At the PBEsol level, AuB in No. 164 shows a volume of 12 Å³ per atom.
According to MACE-MPA-0 (machine-learned potential), Sc3ZnAl2 in No. 123 (-3% (110) biaxial strain) has a volume of 18 Å³ per atom.
At the Tersoff (force field) level, ordered Si0.5Ge0.5 in No. 44 (-0.8% (001) biaxial strain) shows a volume of 22 Å³ per atom.
At the r2SCAN level, lead diselenide in No. 205 (+2.4% (111) biaxial strain) shows a volume of 32 Å³ per atom.
According to LDA, Na2TlNbO4 in No. 121 (-3% (001) biaxial strain) has a volume of 15 Å³ per atom.
At the LDA level, aluminum vanadate in No. 216 shows a volume of 21 Å³ per atom.
At the LDA level, CsNa2RhCl6 in No. 148 (under an applied pressure of 6 GPa) shows a volume of 22 Å³ per atom.
According to HSE06, Cd4Bi in No. 164 has a volume of 25 Å³ per atom.